Simulation summary

| crystal | symmetry | system | theory | remark | result |
|---|---|---|---|---|---|
| Y₃CBi | P4/mbm | - | LDA | doubtful: it includes the strain energy of another functional's geometry | formation energy -0.64 eV/atom |
| La3Bi2S | P-3m1 | (11-20) surface, 8.9 Å film | r2SCAN+SOC | doubtful: it includes the strain energy of another functional's geometry | surface energy 0.87 J/m2 |
| Ta₂V | P4/mmm | - | HSE06 | - | bulk modulus 200 GPa |
| TiNbV | P4/nmm | - | LDA | - | density of states within about 0.2 eV of the Fermi level 1.527 states/eV per atom |
| Y₂PdAg | P4/mmm | neutral antisite palladium on the yttrium sublattice (Pd_{Y}), 32-atom supercell, elemental reference states | SevenNet-0 (machine-learned potential) | - | formation energy -0.09 eV |
| Cu₂ZnIn₂S₅ | P1 | silicon-on-indium substitution (Si_{In}) (site 1 of 2), 1 in every 8 substituted | AM05 | - | calculated gap between filled and empty levels 0.000 eV |
| Mn₂Fe₅Co | I4/mmm | ruthenium-on-cobalt substitution (Ru_{Co}), 1 in every 4 substituted | r²SCAN | - | density of states within about 0.4 eV of the Fermi level 0.817 states/eV per atom; spin polarisation near the Fermi level -57.93 %; net spin moment of the cell 89.67 μB; largest spin moment on one atom 3.463 μB |
| Ag₂Ga₂Se₃Te | C2 | sulfur-on-selenium substitution (S_{Se}) (site 1 of 2), 1 in every 12 substituted | r²SCAN | - | substitution energy -0.17 eV |
| CmO₂ | Fm3̄m | indium-on-Cm substitution (In_{Cm}), 1 in every 8 substituted | r²SCAN | - | net spin moment of the cell 41 μB; largest spin moment on one atom 5.985 μB |
| Mg₃IrZn₈ | P3m1 | neutral antisite zinc on the magnesium sublattice (Zn_{Mg}) (next to 1 Ir, 3 Mg and 12 Zn), 36-atom supercell, elemental reference states | HSE06 | doubtful: it includes the strain energy of another functional's geometry | formation energy 0.62 eV |
| Rb₂ScInCl₆ | R3̄ | neutral vacancy on the chlorine sublattice (V_{Cl}), cell size N_atoms = 30 | r2SCAN+D3(BJ)-ATM | - | net spin moment of the cell 1 μB; largest spin moment on one atom 0.245 μB |
| eta2-AlCu | C2/m | germanium-on-copper substitution (Ge_{Cu}) (site 3 of 3), 1 in every 15 substituted | r²SCAN | - | density of states within about 0.4 eV of the Fermi level 0.233 states/eV per atom |
| La2Ir4CoAs3 | P-4m2 | neutral Ir vacancy (site 2 of 3), 30-atom cell | r²SCAN | - | density of states within about 0.4 eV of the Fermi level 0.482 states/eV per atom; spin polarisation near the Fermi level -12.36 %; net spin moment of the cell 7.424 μB; largest spin moment on one atom 2.144 μB |
| La3GeS2 | P-3m1 | - | PET-OMat-S (machine-learned potential) | - | elastic constant C44 50.23 GPa; Poisson's ratio (Hill average) 0.283; longitudinal speed of sound in a polycrystal 4.439 km/s; transverse speed of sound in a polycrystal 2.440 km/s; elastic Debye temperature 268.7 K |
| (001) Ti₆Ru₅Ir surface | Immm | slab thickness = 19.4 Å | HISS | - | work function 4.61 eV |
| Ba₂VPO₇ | Cm | neutral vacancy on the oxygen sublattice (v_{O}) (site 3 of 5), cell size N_atoms = 33 | r2SCAN+D3(BJ)-ATM | - | calculated widest gap near the Fermi level 2.242 eV; calculated gap between filled and empty levels 2.242 eV |
| TlMnAlF₆ | P312 | neutral native thallium interstitial (Tlᵢ), cell size N_atoms = 27 | r2SCAN+rVV10 | - | net spin moment of the cell 16 μB; largest spin moment on one atom 4.426 μB |
| CaRh₆As₄ | P6̄m2 | neutral vacancy on the arsenic sublattice (V_{As}) (6-fold site), 33-atom supercell, elemental reference states | PET-OMat-S (machine-learned potential) | - | formation energy 2.57 eV |
| ScIn₂GaAl₃N₇ | Cm | - | MS0 | doubtful: it includes the strain energy of another functional's geometry | energy of mixing from ScGa3Al3N7 and ScIn3Al3N7 in the Cm structure 4.216 meV/atom |
| TiVC2 | P63/mmc | - | SevenNet-l3i5 (machine-learned potential) | - | elastic constant C44 127.3 GPa; Poisson's ratio (Hill average) 0.304; longitudinal speed of sound in a polycrystal 9.210 km/s; transverse speed of sound in a polycrystal 4.891 km/s; elastic Debye temperature 766.6 K |
| TaCo4Ga3 | I4/mmm | (100) surface, 4.1 Å film | r²SCAN | - | mean distance to the nearest neighbour 2.451 Å; distance between the film's outermost nuclei 2.654 Å; shortest distance between two atoms 2.441 Å |
| Sc6Ru5Ag | Immm | - | PBEsol | - | elastic Debye temperature 371.2 K |
| (101̄0) ScZr₈ surface | P6/mmm | slab thickness = 14.9 Å | HSE06 | - | calculated band gap 0.00 eV |
| (100) Nb₆WRh surface | I4/mmm | slab thickness = 9.1 Å | r²SCAN | - | work function 4.37 eV |
| MgHfTiO₅ | Cmc2₁ | - | r²SCAN | - | lattice constant a 3.862 Å; lattice constant b 9.996 Å; lattice constant c 10.14 Å; density 5.611 g/cm³; mean distance to the nearest neighbour 1.944 Å; mean distance from Mg to its 6 nearest neighbours 2.108 Å |
| germanium (Ge) | P4₂/mnm | (101) surface plane, 9.7 Å film with H-terminated surfaces | r²SCAN | - | surface energy relative to the bulk and H2 molecules 0.262 J/m² |
| iron monoaluminide (FeAl) | Pm3̄m | vanadium-on-aluminum substitution, 1 in every 16 substituted | PBEsol | doubtful | net spin moment of the cell 9.368 μB |
| Y₂Ag₂Mg₃ | C2/m | - | SG4 | - | volume 22.8 Å³/atom |
| Cs₃RbMg₄P₄ | I4mm | - | PBEsol | - | volume 27.8 Å³/atom |
| (001) FeCo₂Al₈ surface | Immm | slab thickness = 5.3 Å | EAM (force field) | not the ground state | surface energy 1.31 J/m2 |
| InAl₃P₄ | Pmm2 | - | GW (G₀W₀@PBE) | - | calculated band gap 2.16 eV |
| (110) BeCdSe₂ surface | I4̄2d | slab thickness = 4.0 Å | LDA | - | ionization potential 6.35 eV |